First-principles data

Compound, Symmetry, Functional, Remark, Formation enthalpy [eV/atom]
ordered Sn0.25Ge0.75, "R-3, no. 148", LDA, doubtful: it includes the strain energy of another functional's geometry, 0.14
CSi3, "Pmmn, no. 59", MACE-MPA-0 (machine-learned potential), doubtful: it relaxed to a cell whose proportions differ from the given one's by over 8%, 0.15
Ga2Al3As3Sb2, "I-4m2, no. 119", PET-MAD-S 1.6 (machine-learned potential), -, -0.38
AgAlSTe, "I2_12_12_1, no. 24", GGA-PBEsol, -, -0.49
tolovkite (IrSbS), P213, GGA-PBEsol, -, -0.54
ε1-Cu3Ge, -, r2SCAN+SOC, doubtful: it includes the strain energy of another functional's geometry, 0.02
V2Sn, "I4/mmm, no. 139", LDA, doubtful: it includes the strain energy of another functional's geometry, -0.06
Ti3MnCo4, "Im-3m, no. 229", r²SCAN, -, -0.41
La6BiSe5, "C2/m, no. 12", SOGGA, doubtful: it includes the strain energy of another functional's geometry, -1.80
BaCaAl4O8, "Pm, no. 6", SevenNet-0+D3(BJ) (machine-learned potential), -, -3.07
CsRbBi2O5, "P1, no. 1", PBEsol+D3(BJ), doubtful: it includes the strain energy of another functional's geometry, -1.30
Pt3Au2Cu4, "C2/m, no. 12", r²SCAN, -, -0.10